Computed values

compound  symmetry  case  method  remark  result
NiAg8In5  Amm2  -1.5% biaxial strain in the (001) plane, other dimensions held  r²SCAN  -  density of states within about 0.4 eV of the Fermi level 0.315 states/eV per atom; energy relative to the unstrained cell 5.720 meV/atom; mean in-plane stress, positive in tension -3.449 GPa
Mg2Zr3O8  No. 12  -  r²SCAN  -  formation energy -3.4 eV/atom
Cu2FeAl  No. 225  -  AM05  not the ground state  volume 12 Å³/atom
GeClBr  No. 12  -  GLLB-SC  -  mean electron effective mass 0.53 m_e
VSSe  P63mc  -  r2SCAN+rVV10  not the ground state; doubtful  volume 19 Å³/atom
V5CuC2  No. 71  on the lattice of V5AuC2  PBEsol  -  calculated band gap 0.0 eV
Pt6GaSn  No. 225  at 6 GPa  PBEsol  -  density of states within about 0.2 eV of the Fermi level 0.476 states/eV per atom
Ag3BiO4  No. 39  -  MACE-MPA-0 (machine-learned potential)  doubtful  volume 15 Å³/atom
Sn3HfO8  No. 21  on the lattice of Sn3GeO8  BLYP  -  hole mass (harmonic mean over directions) 2.175 m_e
GeI3  No. 148  -1.5% biaxial strain in the (10-10) plane  r2SCAN+D3(BJ)  -  energy relative to the unstrained cell 1.321 meV/atom; mean in-plane stress, positive in tension -0.296 GPa
Ti3Ru2Al  P4/mmm  -  HSE06  -  calculated band gap 0.0 eV
Mn5Si2Al  No. 139  -  MACE-MPA-0 (machine-learned potential)  -  lowest optical phonon at the zone centre (negative if imaginary) 99.75 cm⁻¹
Pt2Ti3Al5  No. 123  -  PBEsol  -  density of states within about 0.2 eV of the Fermi level 0.464 states/eV per atom
ordered SrCaSi0.5Ge0.5  No. 74  +3% biaxial strain in the (001) plane, other dimensions held  HSE06  -  calculated smallest direct gap 1.055 eV; energy relative to the unstrained cell 11.31 meV/atom; mean in-plane stress, positive in tension 1.848 GPa
LuCrB4  Cmmm  -  OFR2  -  density of states within about 0.4 eV of the Fermi level 0.216 states/eV per atom
CaSiP2O8  No. 15  -  r²SCAN  -  median energy of the optical transitions 13.64 eV
Tl2IrBr5  No. 123  -  WC  doubtful: it includes the strain energy of another functional's geometry  formation energy -0.6 eV/atom
MoCo2Cu  No. 139  -  MACE-MPA-0 (machine-learned potential)  -  formation energy 0.1 eV/atom
HfNbPtS6  No. 156  -4.5% biaxial strain in the (0001) plane  r2SCAN+D3(BJ)  -  volume 19 Å³/atom
Cs2TaSBr5  No. 107  -  r²SCAN  doubtful  mean electron effective mass 1.48 m_e
La4NiO8  No. 65  +0.5% uniaxial strain along [001]  PET-OMat-S (machine-learned potential)  -  volume 14 Å³/atom
magnesium sulphide (MgS)  No. 63  -  DD-RSH-CAM  -  calculated band gap 4.7 eV
Mo5Re  No. 12  -  MACE-MPA-0 (machine-learned potential)  without LO-TO splitting  highest zone-center phonon frequency 228 cm-1
NbPt4Se8Te2  No. 156  +1.6% biaxial strain in the (0001) plane  rVV10  -  volume 23 Å³/atom